First-principles data

amorphous silicon strontium magnesium oxynitride (Sr/(Si+Sr+Mg) = 0.14, Mg/(Si+Sr+Mg) = 0.09, N/(N+O) = 0.14)
functional: HSE
remark: a learned potential made the glass
theoretical band gap (tail states included): 4.763 eV

amorphous Si0.95Al0.05O1.98
functional: HSE
remark: a learned potential made the glass
theoretical band gap (tail states included): 6.450 eV

amorphous Al72Sr16Si12 oxide
functional: HSE
remark: a learned potential made the glass
theoretical band gap (tail states included): 5.234 eV

amorphous Si81Sr19 oxide
functional: HSE
remark: a learned potential made the glass
theoretical band gap (tail states included): 5.384 eV

amorphous silicon yttrium tantalum oxynitride (Y/(Si+Y+Ta) = 0.39, Ta/(Si+Y+Ta) = 0.16, N/(N+O) = 0.25)
functional: HSE
remark: a learned potential made the glass
theoretical band gap (tail states included): 4.067 eV

amorphous Si0.6Y0.23Mg0.17O1.72
functional: HSE
remark: a learned potential made the glass
theoretical band gap (tail states included): 6.036 eV

amorphous Al51Si49 oxynitride with 28% N
functional: HSE
remark: a learned potential made the glass
theoretical band gap (tail states included): 4.392 eV

amorphous Al0.56Si0.31Mg0.13O1.59
functional: r²SCAN
remark: a learned potential made the glass
theoretical band gap (tail states included): 4.049 eV

amorphous Ca–Mg–Si–O (10 at.% Ca, 10 at.% Mg, 20 at.% Si and 60 at.% O)
functional: HSE
remark: a learned potential made the glass
theoretical band gap with tail states included: 5.73 eV

amorphous silicon lanthanum oxynitride (La/(Si+La) = 0.33, N/(N+O) = 0.2)
functional: HSE
remark: a learned potential made the glass
theoretical band gap (tail states included): 4.727 eV

amorphous Si90Ta10 oxynitride with 40% N
functional: HSE
remark: a learned potential made the glass
theoretical band gap (tail states included): 3.349 eV

amorphous Si52Mg48 oxide
functional: r²SCAN
remark: a learned potential made the glass
theoretical band gap (tail states included): 4.392 eV

amorphous Al0.53Sr0.3Si0.17O1.44
functional: HSE
remark: a learned potential made the glass
theoretical band gap (tail states included): 5.132 eV

amorphous Si64La36 oxide
functional: r²SCAN
remark: a learned potential made the glass
theoretical band gap (tail states included): 4.608 eV

amorphous Si79Mg21 oxynitride with 8% N
functional: HSE
remark: a learned potential made the glass
theoretical band gap (tail states included): 5.025 eV

amorphous Al75Si10Y10Sc5 oxide
functional: HSE
remark: a learned potential made the glass
theoretical band gap (tail states included): 5.323 eV

amorphous Si61Al29Sc10 oxynitride with 24% N
functional: HSE
remark: a learned potential made the glass
theoretical band gap (tail states included): 4.564 eV

amorphous silicon tantalum oxynitride (Ta/(Si+Ta) = 0.3, N/(N+O) = 0.18)
functional: HSE
remark: a learned potential made the glass
theoretical band gap (tail states included): 3.810 eV

amorphous silicon tantalum aluminum oxynitride (Ta/(Si+Ta+Al) = 0.26, Al/(Si+Ta+Al) = 0.09, N/(N+O) = 0.11)
functional: HSE
remark: a learned potential made the glass
theoretical band gap (tail states included): 3.957 eV

amorphous Al0.46Si0.45Ti0.09O1.77
functional: HSE
remark: a learned potential made the glass
theoretical band gap (tail states included): 4.422 eV

amorphous magnesium silicon oxynitride (Si/(Mg+Si) = 0.46, N/(N+O) = 0.39)
functional: HSE
remark: a learned potential made the glass
theoretical band gap (tail states included): 3.862 eV

amorphous HfSiO4
functional: HSE
remark: a learned potential made the glass
theoretical band gap with tail states included: 5.94 eV

amorphous silicon titanium oxynitride (Ti/(Si+Ti) = 0.09, N/(N+O) = 0.29)
functional: r²SCAN
remark: a learned potential made the glass
theoretical band gap (tail states included): 2.145 eV

amorphous Sr51Si39Sc10 oxynitride with 32% N
functional: HSE
remark: a learned potential made the glass
theoretical band gap (tail states included): 3.459 eV

amorphous silicon aluminum oxynitride (Al/(Si+Al) = 0.34, N/(N+O) = 0.07)
functional: HSE
remark: a learned potential made the glass
theoretical band gap (tail states included): 5.019 eV

amorphous Si0.61Mg0.39O1.61
functional: HSE
remark: a learned potential made the glass
theoretical band gap (tail states included): 5.583 eV

amorphous silicon aluminum oxynitride (Al/(Si+Al) = 0.23, N/(N+O) = 0.14)
functional: HSE
remark: a learned potential made the glass
theoretical band gap (tail states included): 4.936 eV

amorphous magnesium silicon titanium oxynitride (Si/(Mg+Si+Ti) = 0.45, Ti/(Mg+Si+Ti) = 0.07, N/(N+O) = 0.12)
functional: HSE
remark: a learned potential made the glass
theoretical band gap (tail states included): 4.025 eV

amorphous Al0.49Si0.41Sc0.1O1.71
functional: HSE
remark: a learned potential made the glass
theoretical band gap (tail states included): 5.471 eV